First-principles data

formula, symmetry, system, method, result
tetragonal LuSi2NbO8, I-4, "neutral Lu vacancy, 60-atom supercell", EV93, M_tot per cell 3.003 Bohr magnetons; maximum spin magnetic moment on a single atom 0.298 Bohr magnetons
RhPCl2, -, 2D sheet, MS1, calculated largest gap near EF 2.528 eV; calculated energy gap between occupied and unoccupied states 2.528 eV
tetragonal CuIn4, P4/nbm, "(001)-oriented surface, 5.8 Å thick layer", HSE06, DOS near EF (about ±0.2 eV) 0.374 states/eV per atom
CoPd, Pmma, -, PBEsol, spin polarization near the Fermi level -74.24 %